DFT results

Task: estimate the HLE16 result for the (11-20) surface of SrMg5P4 (space group P-3m1) (6.3 Å film).
Answer: calculated lowest direct bandgap 1.635 eV

Q: What does HISS give for the (11-20) BeZn₃Se₄ surface (space group R3m, rhombohedral) (t_film = 7.8 Å)?
A: The calculated lowest direct bandgap is 3.627 eV.

Task: estimate the HSE06 result for a (11-20) film of RaO (about 12 Å thick).
Answer: calculated lowest direct bandgap 1.887 eV

Q: What does HSE12 give for a sheet of InGaSe₃ (space group P2₁/m, monoclinic) (layer count 3)?
A: The calculated lowest direct bandgap is 2.146 eV.

Task: estimate the HISS result for the (010) TlInF₃ surface (space group C2/m, monoclinic) (t_film = 6.5 Å).
Answer: calculated lowest direct bandgap 3.216 eV

Task: estimate the HSE06 result for a (11-20) film of MgZn2P2 (about 8 Å thick (on the ordered crystal's own axes), with Be for the outermost Zn).
Answer: calculated lowest direct bandgap 1.915 eV

Q: What does HSE06 give for the (100) surface of RbMgBi (space group P4/nmm) (4.9 Å film)?
A: The calculated lowest direct bandgap is 1.201 eV.

Q: What does TASK give for a (10-10) film of CdO (approximately 13 Å thick)?
A: The calculated lowest direct bandgap is 1.031 eV.

Q: What does HISS give for the (11-20) RaGaAs surface (space group P3m1, trigonal) (t_film = 8.7 Å)?
A: The calculated lowest direct bandgap is 1.059 eV.

Task: estimate the LDA result for ZrSe₃ (space group P2₁/m, monoclinic).
Answer: calculated lowest direct bandgap 0.506 eV

Task: estimate the HSE06+D3 result for a sheet of HfPt₃S₈ (space group C2/m, monoclinic) (number of layers: 1).
Answer: calculated lowest direct bandgap 2.055 eV

Task: estimate the HSE06 result for Ba₂CdSb₂ (space group Cmc2₁, orthorhombic).
Answer: calculated lowest direct bandgap 1.033 eV

Q: What does LDA give for a sheet of Hf₄ZrSe₁₀ (space group C2/m, monoclinic) (number of layers: 1)?
A: The calculated lowest direct bandgap is 1.196 eV.

Task: estimate the mBEEF result for CsRb₄Br₅ (space group I4/mmm, tetragonal).
Answer: calculated lowest direct bandgap 5.134 eV

Task: estimate the HISS+SOC result for the (100) surface of Li3NbO4 (space group I4/mmm) (6.1 Å film).
Answer: calculated lowest direct bandgap 4.136 eV

Task: estimate the r2SCAN result for the (100) Li₂RaSnSe₄ surface (space group I-42m, tetragonal) (t_film = 10.7 Å).
Answer: calculated lowest direct bandgap 2.285 eV